Simulation summary

* orthorhombic GaScSr2S5 (Cmc21, no. 36): r²SCAN stiffness matrix element C44 26.0 GPa, stiffness matrix element C55 40.6 GPa, stiffness matrix element C66 34.6 GPa
* rhombohedral RuYF6 (R-3, no. 148): r²SCAN stiffness matrix element C11 29.3 GPa, stiffness matrix element C12 -12.5 GPa, stiffness matrix element C13 13.9 GPa, stiffness matrix element C33 50.6 GPa, stiffness matrix element C44 32.9 GPa, stiffness matrix element C14 -17.1 GPa
* tetragonal ZnPtNiHf (I-4m2, no. 119): r²SCAN stiffness matrix element C11 202 GPa, stiffness matrix element C12 171 GPa, stiffness matrix element C13 162 GPa, stiffness matrix element C33 268 GPa, stiffness matrix element C44 82.7 GPa, stiffness matrix element C66 99.8 GPa
* monoclinic PdIrLa4 (P21/m, no. 11): r²SCAN (remark: elastically unstable) stiffness matrix element C46 -7.3 GPa
* tetragonal Pd2CaSi2 (I4/mmm, no. 139): r²SCAN stiffness matrix element C11 171 GPa, stiffness matrix element C12 66.4 GPa, stiffness matrix element C13 94.1 GPa, stiffness matrix element C33 188 GPa, stiffness matrix element C44 56.5 GPa, stiffness matrix element C66 33.7 GPa
* orthorhombic MgLaON (Pca21, no. 29): r²SCAN stiffness matrix element C11 105 GPa, stiffness matrix element C12 85.6 GPa, stiffness matrix element C13 66.7 GPa, stiffness matrix element C22 159 GPa, stiffness matrix element C23 96.9 GPa, stiffness matrix element C33 174 GPa
* tetragonal Pd2Mg4Sr (P42/mnm, no. 136): r²SCAN stiffness matrix element C11 74.5 GPa, stiffness matrix element C12 39.3 GPa, stiffness matrix element C13 44.7 GPa, stiffness matrix element C33 84.2 GPa, stiffness matrix element C44 28.9 GPa, stiffness matrix element C66 23.9 GPa
* hexagonal MoTa4S8 (P63/mmc, no. 194): r²SCAN stiffness matrix element C11 230 GPa, stiffness matrix element C12 64.4 GPa, stiffness matrix element C13 44.8 GPa, stiffness matrix element C33 152 GPa, stiffness matrix element C44 64.5 GPa
* hexagonal AlNb4C2As (P-6m2, no. 187): r²SCAN stiffness matrix element C11 327 GPa, stiffness matrix element C12 89.8 GPa, stiffness matrix element C13 148 GPa, stiffness matrix element C33 302 GPa, stiffness matrix element C44 160 GPa
* CaIrF6 (R-3): r²SCAN stiffness matrix element C11 25.2 GPa, stiffness matrix element C12 -0.8 GPa, stiffness matrix element C13 15.7 GPa, stiffness matrix element C33 46.3 GPa, stiffness matrix element C44 26.2 GPa, stiffness matrix element C14 -12.9 GPa
* orthorhombic Ta2FeSe5 (Cmcm, no. 63): r2SCAN+rVV10 stiffness matrix element C44 7.0 GPa, stiffness matrix element C55 44.8 GPa, stiffness matrix element C66 8.6 GPa
* BaRh2Si2 (I4/mmm): r²SCAN stiffness matrix element C11 182 GPa, stiffness matrix element C12 81.3 GPa, stiffness matrix element C13 45.5 GPa, stiffness matrix element C33 73.4 GPa, stiffness matrix element C44 49.1 GPa, stiffness matrix element C66 92.6 GPa
* tetragonal FeBi2O6 (P42/mnm, no. 136): r2SCAN+U stiffness matrix element C11 188 GPa, stiffness matrix element C12 131 GPa, stiffness matrix element C13 121 GPa, stiffness matrix element C33 314 GPa, stiffness matrix element C44 69.6 GPa, stiffness matrix element C66 104 GPa
* orthorhombic NaV3P3O12 (Ima2, no. 46): r2SCAN+U stiffness matrix element C44 67.1 GPa, stiffness matrix element C55 50.7 GPa, stiffness matrix element C66 46.5 GPa
* orthorhombic Co2Nd2SiC (Immm, no. 71): r²SCAN stiffness matrix element C44 19.1 GPa, stiffness matrix element C55 23.4 GPa, stiffness matrix element C66 55.7 GPa
* monoclinic EuSr2SbO6 (P21/c, no. 14): r²SCAN stiffness matrix element C44 70.4 GPa, stiffness matrix element C55 60.6 GPa, stiffness matrix element C66 70.9 GPa, stiffness matrix element C15 1.2 GPa, stiffness matrix element C25 -5.1 GPa, stiffness matrix element C35 4.9 GPa